Calculations on a Ga atom (with a share of the trapped electrons; neighbours O at 1.89, 1.89 and 2.02 Å; nearest metal Zn at 2.38 Å; 1.96 Å from the defect) at an O vacancy (charge 0; the missing O was bonded to 1 In, 1 Ga and 2 Zn; nearest metals Zn at 1.5 Å, Ga at 2.0 Å, Zn at 2.3 Å, In at 2.9 Å and Ga at 3.3 Å) in glassy InGaZnO4 with r²SCAN (remark: a learned potential made the glass) yield a s-electron gain inside the atomic sphere vs. the same atom with no defect of 0.16.